Calculated properties

| Crystal | Space group | Case | Functional | Remark | Result |
|---|---|---|---|---|---|
| NiCl<sub>2</sub>(10-14) | - | reaction Ni* + 2 Cl* + Hdmae(g) → Ni vacancy + NiCl(dmae)(g) + HCl(g) (dmae = 2-dimethylaminoethoxide) at a top Ni atom (originally bonded to 5 Cl), cell area 1.44 nm² | rev-vdW-DF2//r²SCAN+rVV10 | r2SCAN+rVV10 missed its lab check on which materials etch | energy of the overall reaction per atom removed 2.46 eV |
| a-Ta<sub>2</sub>O<sub>5</sub> slab with 4.7 surface OH per nm² | - | tetrakis(dimethylamido)hafnium adsorbed on a full inhibitor layer of butylphosphonic acid (bound by BuPO3H2 + OH* → PC4H10O3* + H2O; 4.7 per nm²), 1.27 nm² supercell, gas pressure 10 Pa | transition-state theory on rev-vdW-DF2//r²SCAN+rVV10 | not checked against measurements; one patch of a glass that a learned potential made; the slab has a lower form; with estimated vibrations | log10 θ<sub>mol</sub>,eq (fractional, non-reactive) at 250 °C -10.0 |
| monoclinic Hf<sub>0.5</sub>Zr<sub>0.5</sub>O<sub>2</sub>, space group P21/c, doped with gallium (12.5% of cation sites) and containing 3.12% compensating oxygen vacancies | - | ε<sub>xx</sub> = ε<sub>yy</sub> = 0% referred to the polar phase's (111) plane, this phase's own lowest-energy orientation, one SQS realization, Hf<sub>14</sub>Zr<sub>14</sub>Ga<sub>4</sub>O<sub>62</sub> | r²SCAN | not checked against measurements; the monoclinic phase is strongly distorted | ε<sub>r</sub>^S (static, mean) 24.6; static permittivity normal to the film at fixed strain, with its long axis at about 55° to the film's normal, its twofold axis at about 55° to the film's normal and the normal within its acute angle 21.2; average high-frequency dielectric constant ε<sub>∞</sub> 4.57; smallest principal static relative permittivity, strain-clamped 17.1; intermediate principal component of the static permittivity tensor (clamped) 22.8; largest principal static ε<sub>r</sub> at constant strain 33.9 |
| gas-phase dissociative ionization e⁻ + GeH2MeCl → GeH2Cl⁺ + CH3 + 2 e⁻ | - | - | PBE0-D3(BJ)//ωB97X-D3(BJ) | not checked against measurements | thermochemical threshold E<sub>th</sub>(0 K) 11.31 eV |
| Al3Ti | I4/mmm | randomly placed Ti atoms on Al sites, D022 structure, 12.0 per 100 lattice sites, or 16% of the Al sites, atoms at rest, averaged over directions | LDA + Kubo-Greenwood on PBEsol geometries | not checked against measurements | residual electrical resistivity 175 μΩ cm; residual resistivity per unit defect concentration 15 μΩ cm per % of sites |
| W(110) surface reaction step AlH3Cl(s) + WO2Cl(s) → WHO2Cl(s) + AlH2Cl(s), with (s) denoting an adsorbed surface species | - | - | rev-vdW-DF2 | this method missed its lab check | activation energy relative to the separately adsorbed reactants 0.49 eV |
| the gas-phase reaction CH3CHCHC(CH3)O → CH3CHCHCO + CH3 | - | - | ωB97M(2)//PBE0-D3(BJ) | - | reaction enthalpy at 298 K 360.6 kJ mol⁻¹ |
| alpha-gallium(III) nitride | - | Sn<sub>Ga</sub>-V<sub>Ga</sub> pair, charge -1, spin 1/2, about C1 symmetry, nucleus: Ga with 4 N at 1.92 to 1.96 Å, 1.92 Å from the atom with the most spin, the lower in isotropic coupling's size of 2 such | PBEsol on HSE06 geometries | the isotropic part lacks core polarization | ⁶⁹Ga isotropic hyperfine coupling -78.7 MHz; anisotropic part (A∥ − a<sub>iso</sub>)/2 of the ⁶⁹Ga hyperfine interaction 1.27 MHz |
| reaction Ti(CH3NCH2)(N(CH3)2)2(Cp)* → Ti(N(CH3)2)2(Cp)* + CH3NCH2* on Si-terminated C54-TiSi2(111) | - | - | RPBE//rev-vdW-DF2 | this method puts whole depositions too far uphill | ΔE<sub>r</sub> (each adsorbed species calculated separately) -0.27 eV |
| (2×1) Si(100) with Cl on every dimer atom, one each | - | etch step (*Si)2GeCl2 + Cl2(g) → (*Si)GeCl3 + *SiCl (Cl2 breaking the Ge-Si back bond; once the site has reacted with 1 Cl2; Ge in place of the reacting Si atom), cell area 1.18 nm² | r²SCAN+rVV10 | includes the strain of a crowded layer | Ge-Cl distance of the newly formed bond in the product 2.18 Å; Si-Cl distance of the newly formed bond in the product 2.11 Å |
| gas-phase dissociation GeMe3(CF3)⁺ → GeMe2(CF3) + CH3⁺ | - | - | ωB97M-V//ωB97X-D3(BJ) | not checked against measurements | dissociation energy (T = 0 K) 3.77 eV |
| H<sub>2</sub>O on amorphous SiO<sub>2</sub> with 4.1 OH/nm² | - | non-dissociative adsorption, θ = 0.69 nm⁻² | r²SCAN+rVV10 | this method missed its lab check; one small patch, and a learned potential made the glass; the surface is metastable, as it has a lower form | adsorption energy, defined as E(adsorbate/surface) − E(surface) − E(free adsorbate) -0.78 eV |